Calculated properties

At the ωB97M-V//r2SCAN+rVV10 level, NH2 on an a-SiO2 slab with a surface density of 4.1 F per nm² (coverage 0.69 per nm², intact) (remark: not checked against measurements; one small patch, and a learned potential made the glass; the surface is metastable, as it has a lower form) shows an E_slab+ads − E_slab − E_ads,free of -0.32 eV.
According to ωB97M-V//r2SCAN+rVV10, C2H6 adsorbed on H-terminated Si(100)-(2×1) with one H per dimer atom (coverage 0.85 per nm², intact) (remark: not checked against measurements) has an E_slab+ads − E_slab − E_ads,free of -0.23 eV.
At the HSE06-D3//r2SCAN+rVV10 level, InMe3 adsorbed on bare anatase TiO2(101) (coverage 0.86 per nm², intact) (remark: not checked against measurements) shows an E_slab+ads − E_slab − E_ads,free of -1.28 eV.
At the r2SCAN+rVV10 level, W(NtBu)2(NMe2)2 adsorbed on bare α-Al2O3(0001) (coverage 0.73 per nm², intact) (remark: not checked against measurements) shows an E_slab+ads − E_slab − E_ads,free of -3.98 eV.
At the RPA@PBEsol//r2SCAN+rVV10 level, AlMe2Cl adsorbed on aminated monoclinic HfO2(001), with 3.8 bridging NH2 and 3.8 bridging OH per nm² (coverage 0.95 per nm², intact) (remark: not checked against measurements; counts from the monomer, though the vapour can be largely dimers; the surface is metastable, as it has a lower form) shows an E_slab+ads − E_slab − E_ads,free of -1.84 eV.
According to r2SCAN+rVV10, fluorinated m-ZrO2(-111) (18.0 F/nm²) with adsorbed MoO2Cl2 (coverage 0.75 per nm², intact) (remark: not checked against measurements; the surface is metastable, as it has a lower form; a bond of the surface opens) has an E_slab+ads − E_slab − E_ads,free of -1.05 eV.
At the rev-vdW-DF2 level, MoCl4 adsorbed on Mo(111) (remark: this method missed its lab check; some starts fell apart, so it may be short-lived) shows a chemisorption or physisorption energy (negative if bound) of -5.66 eV and a formation energy referenced to solid Mo and gas-phase HCl and H2 of -6.13 eV.
According to optB88-vdW//rev-vdW-DF2, (CH3)2NNH2(ads) on Ru(0001) with an initial EtCp coverage of 1.9 per nm² (1.59 nm² cell) (remark: the same calculation in rev-vdW-DF2 missed its lab check on clean surfaces) has a chemisorption or physisorption energy (negative if bound) of -1.23 eV.